Computed values

atomic carbon adsorbed as a layer on Rh(111), supercell area of 1.01 nm² by r2SCAN+rVV10//rev-vdW-DF2 (remark: a forced packing, past saturation; the slab's lower magnetic state isn't used) => adlayer formation energy per adsorbate at 13.9/nm², with gaseous CH₄ and H₂ as reference states 2.97 eV
amorphous Al2O3 with 7.2 OH per nm², reaction [C6H4N3]* + MoO2Cl2 → Cl* + [C6H4N3]MoO2Cl at a full inhibitor layer of benzotriazole (bound by benzotriazole + OH* → C6H4N3* + H2O; 3.6 per nm²), less one molecule per cell,, 1.11 nm² cell by optB88-vdW//r2SCAN+rVV10 (remark: not checked against measurements; one patch of a glass that a learned potential made; the slab has a lower form) => ΔE_rxn (separated reactants → adsorbed products) -0.21 eV, ΔE, separated reactants → separated products 0.96 eV